Simulation summary

Task: estimate the r2SCAN shifted to the HSE06 gap result for Ca₂CeHfP₄ (space group P2/m, No. 10).
Answer: refractive index at 589 nm (along a) 3.25, refractive index at 589 nm (along b) 3.46 and refractive index at 589 nm (perpendicular to the ab plane) 3.16

Q: What does r2SCAN+rVV10 give for Tl₂IF₅ (space group P-1, No. 2)?
A: The calculated band gap is 2.75 eV.

Task: estimate the HSE06 result for K2NdYS4 (space group P2/m) (remark: 4f levels left out).
Answer: calculated band gap 3.16 eV

Task: estimate the r2SCAN result for ordered Mn₂Ga₀.₅Al₂.₅ (space group C2/m, No. 12).
Answer: calculated band gap 0.00 eV

Q: What does r2SCAN+U give for EuCu₄P₃ (space group P4/mmm, No. 123)?
A: The mean spins with what they induce (Eu) is 6.88 μB.

Task: estimate the r2SCAN result for Nb₂CuSn (space group P4/mmm, No. 123).
Answer: electrons per atom (filled shells, Sn 5p) 2.9 and band centre from the Fermi level (filled shells, Sn 5p) -3.69 eV

Q: What does r2SCAN give for Y₃Ag₃TeS₈ (space group R-3m, No. 166)?
A: The shear modulus is 17.2 GPa, the Young's modulus is 47.1 GPa, the Poisson ratio is 0.37, the density is 4.73 g/cm³, the hydrostatic bulk modulus is 57.4 GPa and the universal anisotropy index is 4.2.

Q: What does r2SCAN give for GdCu₂O₄ (space group I4₁/a, No. 88)?
A: The elastic constant (C16) is 26.2 GPa.

Q: What does r2SCAN give for ZrCoRhSi₂ (space group I-4m2, No. 119)?
A: The calculated band gap is 0.00 eV.

Q: What does r2SCAN give for Pd₆Cu₃Sn (space group P2₁/m, No. 11)?
A: The nearest neighbours (Pd–Cu) is 2.51 Å, the nearest neighbours (Pd–Pd) is 2.63 Å and the nearest neighbours (Pd–Sn) is 2.63 Å.

Task: estimate the r2SCAN+rVV10 result for Rb₂CeYS₄ (space group P2/m, No. 10).
Answer: volume 28.3 Å³ per atom

Task: estimate the r2SCAN+rVV10 shifted to the HSE06 gap result for Cs₃Rb₂KH₆ (space group C2/m, No. 12).
Answer: refractive index at long wavelengths 1.67, electronic permittivity 2.78, refractive index at 589 nm 1.72, birefringence at long wavelengths 0.003, birefringence at 589 nm 0.003 and Abbe number 16

Q: What does r2SCAN+rVV10 give for La₄BCl₄ (space group C2/m, No. 12)?
A: The field gradient Vzz (B) is 0.19 ×10²¹ V/m², the field gradient's asymmetry (B) is 0.59, the quadrupole coupling size (B) is 0.187 MHz and the highest NQR line (B) is 0.099 MHz.

Task: estimate the r2SCAN result for Y₂Cu₄AlGe₃ (space group P-4m2, No. 115).
Answer: electrons per atom (filled shells, Ge 4s) 1.4, band centre from the Fermi level (filled shells, Ge 4s) -9.22 eV, electrons per atom (filled shells, Ge 4p) 3.3 and band centre from the Fermi level (filled shells, Ge 4p) -3.37 eV

Task: estimate the r2SCAN result for Ba₃In₄Ge₂ (space group C2/m, No. 12).
Answer: interband ε2 (3 eV) 13 and interband ε2 (5 eV) 6.2

Task: estimate the r2SCAN+rVV10 result for Mg₂In₂Bi (space group P-1, No. 2).
Answer: elastic constant (C44) 14.0 GPa, elastic constant (C55) 10.3 GPa, elastic constant (C66) 15.6 GPa, elastic constant (C14) -1.3 GPa, elastic constant (C15) 0.7 GPa and elastic constant (C16) 0.6 GPa